Within r2SCAN+rVV10, the reaction Ru(C6H6)(chd·H)* + H2 → RuH(C6H6)(chd·H)* + H* (with that H on an atom that held the fragment, and then RuC12H16 leaves to the gas) on amorphous SiO2 with 4.1 OH per nm², carrying the product of O-H* + Ru(C6H6)(chd) → O-Ru(C6H6)(chd·H)* (simulation cell cross-section 1.45 nm²) (remark: not checked against measurements; a lower path may exist; one patch of a glass that a learned potential made; the precursor's own reaction is doubtful; the reference surface relaxed to a lower form; the slab has a lower form) is found to have a reaction barrier from the adsorbed state of 0.84 eV and a saddle-point energy relative to the isolated reactants of 0.75 eV.

Within HSE06-D3(BJ)//r2SCAN+rVV10, the reaction Cl* + MoO2Cl2 → MoO2Cl3* (bound by one of its O in the place of that Cl) on Si(100)-(2×1), with one Cl on each dimer atom (1.18 nm² cell) (remark: r2SCAN+rVV10 missed its lab check on barriers) is found to have a reaction barrier from the adsorbed state of 0.57 eV and a saddle-point energy relative to the isolated reactants of 0.17 eV.